First-principles data

HSE06 run on orthorhombic MoPt2 [Immm, #71] (remark: without LO-TO splitting) finished: top optical phonon = 188 cm⁻¹
LDA run on orthorhombic Br2Cl2GeNa2 [Cmmm, #65] finished: energy of formation = -1.5 eV per atom